According to MACE-MPA-0 (machine-learned potential), Pb5S3Te2 (R-3m) (remark: without LO-TO splitting) has a highest-frequency Γ mode without LO–TO splitting of 237 1/cm.

At the hybrid DFT (HSE06) level, ScZrSnC (P63mc) shows a calculated Eg of 0.00 eV.